First-principles data

Q: What does r2SCAN give for PbO2 (Pnma) (remark: doubtful: the average over energy may be far from the value at the Fermi level itself, and can even change the other way)?
A: The density of states within about 0.4 eV of the Fermi level is 0.545 states/eV per atom.